First-principles data

Task: estimate the PBEsol on HSE06 geometries result for Cd on a lattice site in Si (charge 0, spin 1, about C3v symmetry, nucleus: Si with 3 Si at 2.31 to 2.34 Å and 1 Cd at 2.57 Å, with the most spin, mean of 3 alike) (remark: the ground state is unsure; the isotropic part lacks core polarization).
Answer: isotropic ²⁹Si hyperfine coupling a -26.9 MHz and axial ²⁹Si hyperfine coupling b (A∥ = a + 2b) -12.2 MHz

Task: estimate the r2SCAN+rVV10 result for Hf-substituted wurtzite Al₀.₇₅Sc₀.₂₅N (cation-site fraction 6.25%) with compensating cation vacancies (cation-site fraction 2.08%) ((0001) film, -1% epitaxial strain, one Al₃₂Sc₁₂Hf₃N₄₈ SQS supercell) (remark: not checked against measurements).
Answer: static permittivity perpendicular to c (at fixed strain) 9.35 and static permittivity along c (at fixed strain) 14.32

Task: estimate the transition-state theory on r2SCAN+rVV10 result for the reaction GaMe3 → GaMe2* + Me* (GaMe3 = trimethylgallium) at a full inhibitor layer of aniline (bound by aniline → C6H6N* + ½ H2; 2.6 per nm²), less one molecule per cell, on bare Mo(110) (1.54 nm² cell, gas at 10 Pa) (remark: not checked against measurements; from a constrained structure, not a true saddle; the product can fall back, so it assumes a further step that takes 1 s; with estimated vibrations).
Answer: log10 of the net rate per site in s⁻¹, ignoring competing reactions (150 °C) 4.3, log10 of the net rate per site in s⁻¹, ignoring competing reactions (250 °C) 4.0 and log10 of the net rate per site in s⁻¹, ignoring competing reactions (350 °C) 3.4

Q: What does r2SCAN+rVV10 give for PH₃ adsorption on Ge(100)-2×1 with a single H on each atom of every dimer (0.78 intact molecules per nm²) (remark: not checked against measurements)?
A: The adsorption energy (negative if bound) is -0.23 eV.

Task: estimate the HSE06 ΔSCF on r2SCAN geometries result for a Zn atom (with a share of the trapped electrons; neighbours O at 1.96 and 2.01 Å; nearest metal Ga at 2.51 Å; 1.53 Å from the defect) at an O vacancy (charge 0; the missing O was bonded to 1 In, 2 Ga and 1 Zn; nearest metals Zn at 1.5 Å, Ga at 1.7 Å, Ga at 2.3 Å, In at 2.4 Å and Ga at 3.7 Å) in amorphous InGaZnO4 of low density (5.53 g/cm³) (remark: not checked against measurements; a learned potential made the glass).
Answer: core-level Zn 2p binding-energy shift (relative to its element's mean in the defect-free film) 0.18 eV

Task: estimate the HSE06 on r2SCAN+rVV10 geometries result for monoclinic (P21/c) HfO2 with Ce on 6.25% of the cation sites (clamped to the polar phase's (111) plane at -1% biaxial strain, in its own lowest orientation, one quasi-random Hf30Ce2O64 cell) (remark: not checked against measurements; the monoclinic phase is strongly distorted).
Answer: energy relative to the polar Pca21 film -0.4 meV per formula unit

Q: What does ωB97X-D3(BJ) give for gaseous W(C2H5)F5?
A: The dipole moment is 2.50 D.

Task: estimate the r2SCAN result for an O atom (bonded to 2 In and 1 Ga; 2.71 Å from the defect) at an O vacancy (charge 0; the missing O was bonded to 2 In and 2 Zn; nearest metals Zn at 1.6 Å, In at 1.7 Å, In at 2.4 Å, Zn at 2.4 Å and Zn at 3.7 Å) in amorphous oxide with a metal composition of In:Ga:Zn = 2:1:3 (remark: such values missed their lab check; a learned potential made the glass).
Answer: quadrupole coupling C_Q of ¹⁷O 3.68 MHz and field-gradient asymmetry η 0.33

Task: estimate the transition-state theory on r2SCAN+rVV10 result for tricarbonyl(1,3-cyclohexadiene)ruthenium adsorbed on a full inhibitor layer of acetylacetone (enol) (bound by Hacac → C5H7O2* + ½ H2; 3.4 per nm²) on clean TiN(100) (in-plane cell area 1.78 nm²) (remark: not checked against measurements; its electronic state is in doubt; with estimated vibrations).
Answer: log10 of the rate constant of molecular desorption in s⁻¹ (150 °C) 12.8

Q: What does PBEsol give for polar orthorhombic (Pca21) HfO2 with Lu on 6.25% of the cation sites and compensating vacancies on 1.56% of the O sites (stress-free, one quasi-random Hf30Lu2O63 cell, uniform polarization reversal with oxygen crossing the cation planes, through Pbcm) (remark: the same calculation in r2SCAN+rVV10 missed its lab check; real films switch at far lower fields)?
A: The intrinsic coercive field from the path's steepest slope (forward) is 19.0 MV/cm and the intrinsic coercive field from the path's steepest slope (backward) is 18.4 MV/cm.

Q: What does PBE0-D3(BJ)//ωB97X-D3(BJ) give for dissociative electron attachment to gas-phase GaH₃(AsH₃) yielding GaH₂(AsH₃)⁻ + H (remark: not checked against measurements)?
A: The thermochemical threshold energy at 0 K is 2.21 eV.

Q: What does r2SCAN give for oxygen atom in an interstitial hole at the Σ5 (310)[001] symmetric tilt coincidence-site-lattice boundary in CsCl-structure RhAl (ground-state solute position, one solute per 0.84 nm² of boundary)?
A: The shortest O-Al distance from the solute is 1.79 Å, the Bader charge of the O solute is -1.74 e and the Voronoi volume of the O solute is 11.3 Å³.

Task: estimate the PBE0-D3(BJ)//ωB97X-D3(BJ) result for CHFI₂ → CHI₂ + F (gas phase) (remark: not checked against measurements).
Answer: bond dissociation energy at 0 K 4.32 eV

Task: estimate the one-shot HSE06 on r2SCAN+rVV10 orbitals and geometries result for an unsupported (100) nanosheet comprising 6 cationic layers of orthorhombic Pca21-ZrO₂ (polar c axis, 1 O replaced with Cl (2 Cl per O) on each face of a 26 Å² surface cell) (remark: not checked against measurements).
Answer: surface energy (mean of both faces, relative to the crystal and free HCl and H2O at 0 K) 0.94 J/m², energy relative to the bulk monoclinic (P21/c) phase and free HCl and H2O at 0 K 313.3 meV per cation, energy of the crystal that it was cut from relative to the bulk monoclinic (P21/c) phase 62.4 meV per cation, energy change from the bare film (per O replaced by 2 Cl, taking up HCl and giving off H2O, negative if favorable) -0.699 eV and change in ionisation energy from the bare film (from the bulk band edge, mean of both faces) 0.75 eV

Task: estimate the ωB97M-V/SMD//B3LYP-D4 result for the aqueous-phase scission of the Si-O linkage by HF in the Si(CH₃)₂(OH)-OSiH₃ cluster representing a low-κ SiCOH dielectric (plus 3 explicit H2O, etchant conc. 1 M, proceeding associatively) (remark: this method missed its lab check).
Answer: Gibbs energy of the reactant complex relative to the separated reactants (25 °C) 24.6 kJ/mol, Gibbs energy of the first transition state relative to the separated reactants (Si-F forms and 3 H transfers, 25 °C) 82.6 kJ/mol, Gibbs energy of the first intermediate relative to the separated reactants (adduct, 25 °C) 73.1 kJ/mol, Gibbs energy of the second intermediate relative to the separated reactants (adduct, 25 °C) 76.4 kJ/mol and Gibbs energy of the product complex relative to the separated reactants (25 °C) 11.6 kJ/mol

Task: estimate the HSE06 result for Zn on Al's site in α-Al2O3 (R-3c) (charge +1, spin 1, about C3 symmetry, nucleus: O with 3 Al at 1.85 to 1.96 Å and 1 Zn at 1.93 Å, 2.71 Å from the atom with the most spin, mean of 3 alike).
Answer: net p spin on the atom (in its PAW sphere) 0.136 electrons